the gas-phase protolysis W(NH2)2Br3 + NH3 → W(NH2)3Br2 + HBr by PBE0-D3(BJ)//ωB97X-D3(BJ) (remark: the same calculation in ωB97M-V missed its lab check on transition metals' reaction enthalpies; strong spin-orbit coupling is left out) -> ΔH of reaction at 298 K 32.5 kJ mol⁻¹
tetragonal moly disilicide (I4/mmm), unsupported 2.94-nm-thick nanosheet with (110) faces, made, slab of 13 atomic layers, ordered O adlayer (5.6 atoms/nm²) on the top surface by PBEsol on rescaled r2SCAN geometries -> DOS(EF) normalised by the number of atoms in the conductor 0.181 states/(eV atom)
zinc-blende AlAs (F-43m), Ti on Al's site, net spin 1 μB at charge 0 and 2 μB at charge -1 by r2SCAN + one-dimensional multiphonon theory with HSE06 coupling (remark: other routes probably dominate; such values missed their lab check badly, and real capture can be far faster) -> direct nonradiative multiphonon electron capture cross section at T = 300 K, initial charge state 0 1.6e-21 cm²
solid Fe(C7H5Cl2)(C5H5) (C7H5Cl2 has SMILES ClC(Cl)=C[c-]1cccc1), P21/c phase, molecular solid, 4 formula units in each primitive cell by rev-vdW-DF2 -> mean bond length ⟨d(Fe–C)⟩ 2.036 Å, shortest intermolecular d(C···H) 2.62 Å, shortest intermolecular d(Cl···H) 2.76 Å, shortest intermolecular d(H···H) 2.19 Å
Zn_6 adsorbed on a 2D h-BN monolayer, lowest-energy isomer identified, without surface reaction by DFT-PBEsol (remark: the same calculation in r2SCAN+rVV10 missed its lab check; a larger cell may hold a lower, longer shape) -> binding energy per atom relative to isolated adatoms (positive = bound) 0.37 eV, E_(N−1) + E1 − EN (adsorbed clusters and isolated adatom) 0.45 eV, ΔE per atom relative to bulk metal 1.16 eV, binding energy per atom relative to free atoms (positive = bound) 0.43 eV, energy to split into supported clusters of 4 and 2 atoms 0.64 eV, energy to split into supported clusters of 3 and 3 atoms 1.08 eV
near-interfacial O vacancy in the Al2O3/GaAs(001) heterostructure (As-terminated substrate), a-Al2O3 region, 1.8 Å from interface 1 (top face of As-terminated GaAs(001) facing Al2O3) by DFT-r2SCAN (remark: one site in one model; one charge is only metastable; the glass itself may hold the carrier; the same calculation in HSE06 missed its lab check) -> 0/-1 CTL relative to the GaAs VBM 1.24 eV
gas-phase silylation Cu(iPr-amd) + SiH2Cl2 → Cu(SiHCl2) + HiPr-amd, HiPr-amd: N,N'-diisopropylacetamidine, iPr-amd: N,N'-diisopropylacetamidinate by ωB97M-V//ωB97X-D3(BJ) (remark: not checked against measurements) -> ΔH of reaction at 298 K -11.3 kJ mol⁻¹, reaction Gibbs free energy (T = 100 °C, p = 1 bar) -20.4 kJ mol⁻¹, reaction Gibbs free energy (T = 200 °C, p = 1 bar) -23.0 kJ mol⁻¹, reaction Gibbs free energy (T = 300 °C, p = 1 bar) -25.6 kJ mol⁻¹, reaction Gibbs free energy (T = 400 °C, p = 1 bar) -28.2 kJ mol⁻¹
bare alpha-Al2O3(0001), reaction Al(OiPr)2* + iPrOH(g) → Al(OiPr)3* + H* (on O) at a top Al atom (originally bonded to 3 O), 1.37 nm² surface cell by r2SCAN+rVV10 (remark: not checked against measurements) -> reaction energy of the ligand's uptake -3.48 eV